First-principles data

When the aqueous species Au(H₂O)₂⁺ (geometry: linear, multiplicity: 1) is calculated with B3LYP-D4/C-PCM with no outer waters, the Au–OH₂ distance is 2.071 Å.